First-principles data

Q: What does r2SCAN ΔSCF on r2SCAN+rVV10 geometries give for an Al atom (in C2H4Al; bonded to 2 C, and to 2 O of the surface) of the adsorbed product of the step O-AlEt2* → O-Al(CH2CH2)* + C2H6 (earlier: AlEt3 monomer binds at O-H and loses Et as C2H6) on (101) face of alpha-cristobalite SiO2 carrying 4.9 hydroxyls per square nanometre as single silanols (θ = 0.61 nm⁻²) (remark: its lab check passed, but had no case like this; its calibration, in a metal, may not carry over; the product may have lower forms)?
A: The EB(Al 2p3/2) (adsorbate-free surface E_vac = 0, calibrated to one experimental line) is 79.25 eV.

Q: What does DFT-r2SCAN give for the Mo interstitial (Mo_{i}) in gallium phosphide (in the lowest-energy configuration along its migration path) (remark: not checked against measurements)?
A: The triply degenerate eigenvalue of the elastic dipole tensor (q = 0, > 0 for dilatation of the crystal) is 3.9 eV.

Q: What does optB86b-vdW give for a PtS2-supported PtSSe layer (S-Pt-Se bottom to top) in the registry halfway between AbC AcB and AbC BaC (bottom-up stacking notation, uppercase anions, strained into a commensurate 1×1 cell) (remark: not checked against measurements)?
A: The ΔV (top vacuum − bottom vacuum) is 694.9 mV.

Task: estimate the RPBE ΔSCF on r2SCAN+rVV10 geometries result for a surface Pd atom (bonded to 9 Pd, and to O of the adsorbate; 0.1 Å above the adsorbate-free surface's top heavy atom) beside intact adsorbed EtOH on clean Pd(111) (θ = 0.95 nm⁻²).
Answer: Pd 3d5/2 core-level binding energy relative to EF (calibrated against one experimental peak) 334.92 eV and Pd 3d5/2 CLS relative to the substrate component -0.16 eV

Q: What does DD-PBE0 on HSE06 geometries give for a Nb substitutional on Zr adjacent to the H interstitial (Nb_{Zr}–H_{i}) in monoclinic zirconia (charge +1, spin 1/2, about C1 symmetry, nucleus: O with 1 H at 1.93 Å, 1 Nb at 2.05 Å and 2 Zr at 2.10 to 2.16 Å, 2.05 Å from the atom with the most spin)?
A: The a_iso(¹⁷O) is 2.33 MHz, the ¹⁷O dipolar hyperfine coupling T (A∥ = a_iso + 2T) is -3.83 MHz, the CQ(¹⁷O) is -1.62 MHz and the net spin within the atom's Voronoi cell is 0.032 electrons.

Q: What does DFT-r2SCAN give for the recoil ejection of H from the surface of Si0.5Ge0.5(100)-(2×1), with one H on each dimer atom, then modified (added HF: 3.3 per nm²) (kick along the outward normal to the H atom, which has 1 H-Ge bond to the surface and lies 1.79 Å below the highest atom, 1.22 nm² cell at 0 K)?
A: The d(H–Ge) for the bond to the surface before the kick is 1.53 Å and the net Bader charge of the kicked hydrogen atom prior to recoil is -0.24 e.

Q: What does RPBE give for diffusion of oxygen along the Σ3 (111)[1-10] symmetrical tilt grain boundary in body-centered cubic tungsten (remark: the same calculation in r2SCAN missed its lab check)?
A: The segregation energy relative to the most stable site in bulk W (negative = favourable) is -3.35 eV.

Task: estimate the DFT-r2SCAN result for one impact of a neutral 50 eV Ar atom on fluorinated (-111) facet of m-HfO2 carrying 18.3 F per nm² (incident at 75° from the normal, on a line that passes 0.66 Å from F 1.8 Å above the top and 1.29 Å from F 1.0 Å above the top, slab at 0 K, at the moment of the greatest force on the projectile) (remark: not checked against measurements; one trajectory, not a mean).
Answer: potential energy change ΔE_pot from the resting slab and far-off projectile 10.91 eV

Task: estimate the DFT-HSE06 result for an added O atom (bonded to 2 Al at 1.75 to 1.85 Å and 1 In at 2.16 Å; 1.8 Å into the amorphous Al2O3 from the interface) at interstitial O (charge -2; 1.8 Å into the amorphous Al2O3 from the interface) in a stack of all-amorphous Al2O3-on-InGaZnO4 stack (remark: one small model of the interface; includes a wider rearrangement of the stack; atoms move off their sites).
Answer: ground-state intrinsic atomic orbital charge q_IAO of O -0.89 e

Task: estimate the RPBE result for Si diffusion along the coincidence interface of W(001) with TiN(001) (lattices matched 8:9 by surface cells, in-plane rotation 45°, TiN lattice strained to fit by -0.2% and -0.2%) (remark: the same calculation in r2SCAN missed its lab check; an idealized interface).
Answer: energy of substitutional Si above the most favourable Si configuration there 0.02 eV, substitutional silicon–tungsten vacancy pair energy relative to the most stable silicon state there 0.56 eV and energy of interstitial or interstitialcy Si above the most favourable Si configuration there 0.00 eV

Task: estimate the HISS result for a C substitutional on O (C_{O}) in α-alumina (total spin moment of 1 μB in the -1 charge state and 0 μB in the -2 charge state, with a metastable structure in the -1 charge state) (remark: from an extrapolated curve; such barriers missed their lab check, and real ones can be far lower).
Answer: hole capture barrier Eb (classical, CCD, initial charge state q = -2) 2.29 eV

Q: What does rev-vdW-DF2 give for an adatom of Al on the S face of free-standing Janus 2H-WSSe monolayer (remark: depends on the cell's size; such values missed their lab check)?
A: The (0/-) thermodynamic transition level above the valence band edge is 2.06 eV, the (0/-) thermodynamic transition level below the conduction band edge is -0.32 eV and the charge-state transition energy E(0/-1) on the absolute vacuum scale is -3.58 eV.

Task: estimate the r2SCAN+rVV10 with HSE06 band edges result for a Li substitutional on Al (Li_{Al}) in aluminum antimonide (chemical potentials referenced to the elemental phases) (remark: not checked against measurements).
Answer: energy of defect formation with the Fermi level at the gap centre 0.56 eV and most stable charge state with the Fermi level at midgap -2 e

Q: What does PBEsol ΔSCF on r2SCAN+rVV10 geometries give for a Cl atom (in Cl3Hf; bonded to Hf) of the adsorbed product of the step HfCl4 → HfCl3* + Cl* on clean Ta(110) (θ = 0.81 nm⁻²) (remark: its lab check passed, but had no case like this; the product may have lower forms; a charge-transfer final state, so the main line may lie higher)?
A: The Cl 2p3/2 core-level binding energy relative to EF (calibrated against one experimental peak) is 198.88 eV.

Q: What does HSE06-D3(BJ)//r2SCAN+rVV10 give for the etch step (*Si)2SiCl2 + Cl(g) → (*Si)SiCl3 + *Si• (Cl• breaking the Si-Si back bond; once the site has reacted with 1 Cl2) on Si(111) with one Cl bonded to every outermost Si atom (1.15 nm² surface cell) (remark: this method missed its lab check on barriers; an adsorbed atom starts beneath the surface; includes the strain of a crowded layer; its electronic state is in doubt; other bonds change too; semilocal DFT tends to lower or remove radicals' barriers)?
A: The reverse barrier is 2.36 eV.

Task: estimate the r2SCAN-D4/SMD//B3LYP-D4 result for HCl-induced splitting of YCl2(H2O)-OY(OH)2(H2O) (Y2O3 model cluster) at its Y–O bond under aqueous conditions (route starting with metal binding of the new group, in 1 M pre-associated etchant with 3 extra explicit solvent waters) (remark: this method missed its lab check; the metal has fewer neighbors than in many solids, so may react far more easily than its film; the metal may hold too few waters; ωB97M-V's barriers on metals are below measured ones; forms with a further bridge, which can be much lower, were left out).
Answer: ΔG‡ at 25 °C (maximum rise in G from the reactants or any prior minimum) 47.3 kJ mol⁻¹ and log10 of the Eyring rate constant per bond (s⁻¹) at 25 °C and 1 M preassociated etchant 4.5

Task: estimate the ωB97M-V/SMD//B3LYP-D4 result for the silicon nitride wet-etch step in which two HF molecules cleave the Si-N bond of the model cluster Si(NHSiH3)2(NH2)-NHSiH3 in water (extra explicit H2O: 3, etchant: 1 mol/L, preassociated, mechanism: associative) (remark: this method missed its lab check).
Answer: G_rel of the product complex (25 °C, reference: infinitely separated reactants) -95.4 kJ mol⁻¹

Task: estimate the binary-encounter-Bethe (BEB) theory on G0W0 levels//ωB97X-D3(BJ) result for gaseous InCl(OH)2 (name: chlorodihydroxoindium) (remark: not checked against measurements).
Answer: kiz (Maxwellian, Te = 2 eV) 1.6e-16 m³/s, kiz (Maxwellian, Te = 3 eV) 1.7e-15 m³/s, kiz (Maxwellian, Te = 5 eV) 1.2e-14 m³/s and kiz (Maxwellian, Te = 10 eV) 7e-14 m³/s

Task: estimate the RPBE on rescaled rev-vdW-DF2 geometries result for near-surface diffusion of H deeper into Si/Ti-terminated TiSi(210) (axes b < c < a, 1.0 H atoms/nm², from its most stable site on the surface to that up to 2.15 Å deep) (remark: not checked against measurements).
Answer: overall activation energy (no ZPE) 0.51 eV

Task: estimate the DFT-PBEsol result for diffusion of the interstitial O along the coincidence interface of C54 TiSi2(001) with N-terminated wurtzite AlN(000-1) (matched at 4:9 surface cells, rotated by 0.1°, AlN strained by 2.5% and 1.9%, with a the shortest axis and c the longest) (remark: the same calculation in r2SCAN missed its lab check; an idealized interface).
Answer: migration barrier Em, [110] direction 1.55 eV, in-plane diffusion barrier ⊥ [110] 1.55 eV, migration barrier along the easiest direction, referenced to bulk 1.19 eV and migration barrier in the easiest direction minus the bulk's, plus the segregation energy -1.55 eV

Task: estimate the r2SCAN with semicore states result for an O atom (bonded to 2 Ga and 2 Zn at 1.88 to 2.08 Å) in amorphous Ga-Zn oxide (Ga:Zn = 5:1) (defect-free, quenched sample 8) (remark: such values missed their lab check; a learned potential made the glass).
Answer: oxygen-17 quadrupolar coupling C_Q -3.10 MHz

Task: estimate the binary-encounter-Bethe (BEB) theory on Hartree-Fock orbitals with an ωB97M-V threshold result for gaseous SF3Br (name: bromotrifluorosulfur) (remark: not checked against measurements).
Answer: kiz (Maxwellian, Te = 2 eV) 7.6e-17 m³/s and kiz (Maxwellian, Te = 3 eV) 8.4e-16 m³/s

Q: What does DFT-r2SCAN give for C-site vacancy at the core of the Si-core basal 90° partial (Shockley type) in silicon carbide (P63mc, #186) (4H polytype, Burgers vector 1/3⟨1-100⟩, line along ⟨11-20⟩, glide plane (0001), core structure: glide set, with the single-period reconstruction, one defect per 12.3 Å of line) (remark: this method missed its lab check in Si; may include the metastable core's own relaxation)?
A: The binding energy to the dislocation (positive = attractive) for a mid-gap Fermi level, charge state 0 at the core and +2 in the bulk is 2.87 eV, the defect–dislocation interaction energy at defect charge q = +2, with attraction counted as positive is 1.72 eV, the defect–dislocation interaction energy at defect charge q = +1, with attraction counted as positive is 2.33 eV, the defect–dislocation interaction energy at defect charge q = 0, with attraction counted as positive is 2.93 eV and the defect–dislocation interaction energy at defect charge q = -1, with attraction counted as positive is 3.31 eV.

Task: estimate the LAK on r2SCAN geometries result for an O atom (bonded to 4 Zn; 3.23 Å from the defect) at interstitial H (charge +1; as a hydroxyl; nearest metals Zn at 2.4 Å, Zn at 2.4 Å, Zn at 2.5 Å, Zn at 2.5 Å and In at 3.0 Å) in a-In-Zn-O (cation ratio In:Zn = 1:3) (remark: such values missed their lab check; a learned potential made the glass; includes a lasting rearrangement of the glass).
Answer: oxygen-17 quadrupolar coupling C_Q -1.29 MHz

Task: estimate the DFT-r2SCAN result for an O atom (bonded to 3 In; to 2 In and 2 Zn without the defect; 2.24 Å from the defect) at interstitial H (charge +1; as a hydroxyl; nearest metals In at 2.5 Å, In at 2.5 Å, In at 2.6 Å, In at 2.7 Å and In at 3.5 Å) in a-In-Zn-O (cation ratio In:Zn = 1:2) (remark: not checked against measurements; a learned potential made the glass; includes a lasting rearrangement of the glass; without the cell's charged background, about 0.2 eV higher per unit of positive charge; with the core hole its sign may differ).
Answer: initial-state contribution to the O 1s binding energy shift from the average over O atoms in the defect-free film -0.17 eV and ΔEB(O 1s, initial state) with respect to the same site in the defect-free cell -0.04 eV

Task: estimate the DFT-HSE06 result for a Zr atom (bonded to 5 O at 2.02 to 2.13 Å; 3.6 Å from the defect's centre; 0.8 Å into the amorphous ZrO2 from the interface) at an O vacancy (charge 0; 4.1 Å into the amorphous ZrO2 from the interface) in a stack of all-amorphous ZrO2-on-Al2O3 stack (remark: one small model of the interface; includes a wider rearrangement of the stack).
Answer: ground-state intrinsic atomic orbital charge q_IAO of Zr 1.68 e

Q: What does DFT-HSE06 give for an interstitial O atom near the interface of a SiO2 layer on Si(110) (5.7 Å into the amorphous SiO2 layer from interface #2, charge-0 geometry bonded to 1 H + 1 O, charge--2 geometry bonded to 1 H + 1 Si) (remark: one site in one model; a metastable level; the defect moves or rebonds away from this site; not converged with the cell's size; this method missed its lab check; includes rebonding)?
A: The configuration-coordinate difference ΔQ between the -1 and -2 charge states is 11.5 amu^½ Å.

Q: What does r2SCAN-D4//ωB97X-D3(BJ) give for the gas-phase dissociative ionization e⁻ + Fe(CO)3(thf) → Fe(CO)2(thf)⁺ + CO + 2 e⁻ (thf: tetrahydrofuran) (remark: not checked against measurements)?
A: The 0 K thermochemical threshold energy is 8.11 eV.

Q: What does r2SCAN ΔSCF on r2SCAN+rVV10 geometries give for an Al atom (in AlCl2; bonded to 2 Cl, and to 3 Cu of the surface) of the adsorbed product of the step AlCl3 → AlCl2* + Cl* on clean Cu(111) (θ = 1.14 nm⁻²) (remark: its lab check passed, but had no case like this; its calibration, in a metal, may not carry over; the product may have lower forms)?
A: The Al 2p3/2 core-level binding energy relative to EF (calibrated against one experimental peak) is 73.56 eV.

Q: What does r2SCAN with semicore states give for an O atom (bonded to 2 In and 1 Ga at 1.89 to 2.12 Å) in a-InGaZnO (In:Ga:Zn = 1:4:1) (quenched sample no. 3, free of defects) (remark: such values missed their lab check; a learned potential made the glass)?
A: The oxygen-17 quadrupolar coupling C_Q is 4.59 MHz.

Task: estimate the DFT-PBEsol result for an isolated Ru atom adsorbed on Pt(111) covered by two pseudomorphic Cu overlayers (remark: the same calculation in r2SCAN+rVV10 missed its lab check on metal adatoms; the adatom is metastable, as it's lower once it enters or rearranges the surface; the adatom is partly embedded, or the surface buckles under it; functionals disagree on its spin; the added element's arrangement is assumed).
Answer: adatom binding energy relative to the free atom (negative = bound) -4.987 eV

Q: What does PBEsol on HSE06 geometries give for an Y substitutional on Zr (Y_{Zr}) in zirconium silicate (I41/amd, #141) (charge 0, spin 1/2, about C1 symmetry, nucleus: O with 1 Si at 1.66 Å and 2 Zr at 2.22 to 2.29 Å, 2.32 Å from the atom with the most spin) (remark: the defect's images may have set the spin's place; the sign means little, as η is near 1)?
A: The CQ(¹⁷O) is 3.23 MHz.